| Formula | System | Theory | Remark | r(Cl-Ba) at the TS, bond formed [Å] | r(B-F) at the TS, bond formed [Å] | B-Cl separation at the saddle point (bond broken in the reaction) [Å] | F–Ba separation at the saddle point (shortest of 3 bonds broken in the reaction) [Å] | Length of the longest of 3 scissile F-Ba bonds in the transition-state geometry [Å] | Lower bound on the imaginary frequency of the transition state [cm^-1] |
|---|---|---|---|---|---|---|---|---|---|
| BaF<sub>2</sub>(111) slab | ligand transfer F* + BCl3 → Cl* + BFCl2, which hands Cl to a top Ba atom (originally bonded to 7 F), 1.48 nm² cell | r²SCAN+rVV10 | the saddle may be that of another motion | 3.11 | 1.33 | 2.67 | 3.18 | 5.89 | 24 |